First-principles data

- [Mn(C₂H₂N₃)(H₂O)₅]+ in aqueous media, octahedral, sextet, ligand bound by 1 ring N; ligand, in any protonation state: 1,2,4-triazole: B3LYP-D4/C-PCM with no outer waters Mn–N_ring bond distance 2.159 Å, shortest Mn–O(water) distance 2.222 Å, Mn–H2O bond length (max) 2.268 Å
- [Mn(C₃H₄N₂)(OH)(H₂O)₄]+ in aqueous media, octahedral, sextet, ligand bound by 1 ring N, protonated at ring N; ligand, in any protonation state: pyrazole: B3LYP-D4/C-PCM with no outer waters Mn–N_ring bond distance 2.225 Å, manganese–hydroxide bond length 2.053 Å, shortest Mn–O(water) distance 2.275 Å, Mn–H2O bond length (max) 2.284 Å